r2SCAN+rVV10 gives non-crystalline 46.7SiO2-19.8Bi2O3-33.5PbO (mol%) (remark: a learned potential made the glass; this method failed its lab check; its conductivities tend to be low) a Allen-Feldman thermal conductivity (100 K) of 0.246 W/(m K), a Allen-Feldman thermal conductivity (150 K) of 0.311 W/(m K), a Allen-Feldman thermal conductivity (200 K) of 0.355 W/(m K), a Allen-Feldman thermal conductivity (250 K) of 0.387 W/(m K), a Allen-Feldman thermal conductivity (400 K) of 0.442 W/(m K) and a Allen-Feldman thermal conductivity (500 K) of 0.461 W/(m K).